Calculations on orthorhombic AuPd₂ (Immm) with rev-vdW-DF2 (remark: doubtful) yield a mean density of states in a window of roughly ±0.4 eV centred on EF of 1.059 states/eV per atom. With RPBE, we obtain for Bi_Te in a sheet of HfSTe (8.33% Bi substitution) a mean density of states in a window of roughly ±0.4 eV centred on EF of 0.248 states/eV per atom.